Computed values

Na2RhO3 [C2/m]
functional: r2SCAN
rhodium site moment: 0.49 μB

Np2PuS6 [Immm, #71]
functional: r2SCAN
neptunium site moment: 2.95 μB
plutonium site moment: 4.11 μB

EuV2Al20 [Fd-3m]
functional: r2SCAN
europium site moment: 6.70 μB

Tl3AgMn2Cl9 [P-3m1, #164]
functional: r2SCAN+U+rVV10
silver site moment: -0.19 μB
manganese site moment: 4.27 μB

CrMn4Co10Si5 [R-3m]
functional: r2SCAN
chromium site moment: 1.99 μB

Ba2CePaS6 [P21/c, #14]
functional: r2SCAN+rVV10
cerium site moment: 0.99 μB

CaPu2F7 [R-3m, #166]
functional: r2SCAN+U
plutonium site moment: 4.72 μB

NaTl2MoF6 [Fm-3m, #225]
functional: r2SCAN+U
molybdenum site moment: 1.74 μB
fluorine site moment: 0.03 μB

Mo2Pt9Zn [P4/mmm, #123]
functional: r2SCAN
molybdenum site moment: 1.04 μB

Sc8PdZn2 [C2/m, #12]
functional: r2SCAN
palladium site moment: 0.05 μB

La2FeRu3 [R-3m, #166]
functional: r2SCAN
lanthanum site moment: -0.12 μB
iron site moment: 2.89 μB
ruthenium site moment: 0.55 μB

K3ScCr2S6 [C2/m, #12]
functional: r2SCAN
chromium site moment: 2.83 μB

Sr2CaScSe4 [P2/m]
functional: r2SCAN+rVV10
scandium site moment: 0.10 μB

Cr3Ni12Cu [P4/mmm, #123]
functional: r2SCAN
copper site moment: -0.03 μB

KYbMo2O8 [Pbcn]
functional: r2SCAN
ytterbium site moment: 0.95 μB

CrW3(PO4)6 [P1]
functional: r2SCAN+U
chromium site moment: 2.42 μB

NbFe4Al [F-43m, #216]
functional: r2SCAN
niobium site moment: -0.91 μB
iron site moment: 2.37 μB
aluminum site moment: -0.11 μB

RbZnPuF6 [Imma]
functional: r2SCAN+U
plutonium site moment: 4.43 μB

AgBi2PdO6 [R3, #146]
functional: r2SCAN
silver site moment: 0.09 μB
palladium site moment: 0.07 μB

VRhIrZn [F-43m, #216]
functional: r2SCAN
vanadium site moment: 0.64 μB
rhodium site moment: 0.31 μB
iridium site moment: 0.08 μB

FeIrB [Fdd2, #43]
functional: r2SCAN
iron site moment: 2.90 μB
iridium site moment: 0.10 μB
boron site moment: -0.07 μB

LaHfCo10 [Pmmm]
functional: r2SCAN
lanthanum site moment: -0.26 μB
hafnium site moment: -0.33 μB

Mn11Fe(PO4)12 [Pm, #6]
functional: r2SCAN+U
iron site moment: 3.97 μB

RbMnHP3O10 [C2/c, #15]
functional: r2SCAN+U
manganese site moment: 3.37 μB